at 1064 nm, PBE carried to HSE06's gap by Miller's rule predicts that trigonal BaCaIrH7 (space group No. 156) (wavelength: 1064) has a maximum phase-matched effective nonlinear coefficient at 1064 nm of 0.00 pm/V, a d_eff²/n³ for phase-matched SHG at 1064 nm of 0.00 pm²/V², a Kurtz–Perry effective NLO coefficient dKP at a fundamental wavelength of 1064 nm of 8.80 pm/V and a max. d_SHG (all polarizations parallel, λ = 1064 nm) of 15.38 pm/V. at 1064 nm, r2SCAN carried to HSE06's gap by Miller's rule predicts that SrTeO3 (space group P1) (wavelength: 1064) has a maximum phase-matched effective nonlinear coefficient at 1064 nm of 1.13 pm/V, a d_eff²/n³ for phase-matched SHG at 1064 nm of 0.21 pm²/V², a Kurtz–Perry effective NLO coefficient dKP at a fundamental wavelength of 1064 nm of 2.34 pm/V and a max. d_SHG (all polarizations parallel, λ = 1064 nm) of 3.75 pm/V.